## monoclinic RbAuClF2 (space group C2/m)
PBEsol results
elastic Debye temperature: 99.88 K

## rhombohedral SrCaBiBr (space group R3m)
PBEsol results
elastic Debye temperature: 151.9 K

## rhombohedral RaBaSe2 (space group R-3m)
SOGGA results
elastic Debye temperature: 189.6 K

## tetragonal CuZn2BS4 (space group I-4)
HSEsol results
elastic Debye temperature: 441.4 K

## Ag2Cu3Al2 (space group C2/m)
HSE06 results
elastic Debye temperature: 319.3 K

## orthorhombic Zr5Mo (space group Cmmm)
PBEsol results
elastic Debye temperature: 266.3 K

## tetragonal ZrZnIn2 (space group P4/mmm)
PBEsol results
elastic Debye temperature: 321.0 K

## monoclinic Y3LuGa2B2 (space group Cm)
MACE-MPA-0 (machine-learned potential) results
elastic Debye temperature: 314.8 K

## orthorhombic PbSi3CGe3 (space group Pmm2)
PBEsol results
elastic Debye temperature: 376.1 K

## monoclinic BaGa2O4 (space group C2)
SevenNet-0 (machine-learned potential) results
elastic Debye temperature: 330.3 K

## rhombohedral IrCu (space group R-3m)
PBEsol results
elastic Debye temperature: 367.7 K

## orthorhombic In5GaSb6 (space group C222)
PET-MAD-S 1.6 (machine-learned potential) results
elastic Debye temperature: 202.7 K

## orthorhombic Pt5ZnAl2 (space group Cmmm)
PBEsol results
elastic Debye temperature: 336.6 K

## rhombohedral LaInS2 (space group R-3m)
optB88-vdW results
elastic Debye temperature: 232.7 K

## tetragonal ordered Sn0.5Ge1.5C3 (space group I-4m2)
GFN1-xTB (tight binding) results
elastic Debye temperature: 645.0 K

## trigonal CaCd7O8 (space group P3m1)
r2SCAN results
elastic Debye temperature: 207.2 K

## trigonal ordered ZnS0.25Se0.25Te0.5 (space group P3m1)
PBEsol results
elastic Debye temperature: 253.9 K

## orthorhombic Ir2PtCuAl4 (space group C222)
HSE06 results
elastic Debye temperature: 410.5 K

## tetragonal Li2TlSbO4 (space group I-42m)
HSE06 results
elastic Debye temperature: 197.7 K

## CsRbSc2O4 (space group P-6m2)
PBEsol results
elastic Debye temperature: 449.5 K

## orthorhombic Ti2TaMo3 (space group Cmmm)
PBEsol results
elastic Debye temperature: 260.0 K

## orthorhombic ordered Mo0.5W0.5Si2 (space group Cmmm)
PBEsol results
elastic Debye temperature: 676.9 K

## RbLiMgTe2 (space group I-4m2)
PBEsol results
elastic Debye temperature: 170.7 K

## orthorhombic ordered In0.5Al0.5BP2 (space group Pmm2)
PET-OMat-S (machine-learned potential) results
elastic Debye temperature: 523.0 K

## tetragonal ordered Mg0.4Cd0.2Zn0.4S (space group I-4m2)
PBEsol results
elastic Debye temperature: 306.0 K

## tetragonal NiGa2Se4 (space group I-42m)
PET-OMat-S (machine-learned potential) results
elastic Debye temperature: 197.3 K

## hexagonal NaGeP (space group P6_3mc)
PBEsol results
elastic Debye temperature: 347.4 K

## tetragonal Zn3SeTe2 (space group I-4m2)
PBEsol results
elastic Debye temperature: 237.0 K

## orthorhombic La2ZrScGe2 (space group Immm)
PBEsol results
elastic Debye temperature: 205.8 K

## Be2Mg2SeTe3 (space group R3m)
PBEsol results
elastic Debye temperature: 236.5 K

## tetragonal Ca2AuSb (space group P4/mmm)
PBEsol results
elastic Debye temperature: 206.9 K

## rhombohedral Mg3Zn4S7 (space group R3m)
PBEsol results
elastic Debye temperature: 339.4 K